Simulation summary

Formula & Space group & System & Theory & Result \\
\hline
half-Heusler MgPdSb & - & - & r²SCAN & calculated band gap 0.00 eV \\
(HI)(I2) & P-1 & (011) surface & r²SCAN+rVV10 & surface energy 0.17 J/m2 \\
LiTlCl$_4$ & C2/m, no. 12 & - & r²SCAN+rVV10 & net moment 0.00 μB/atom \\
Ba$_3$SiS$_5$ & Pnma, no. 62 & - & r²SCAN & bulk modulus 43 GPa \\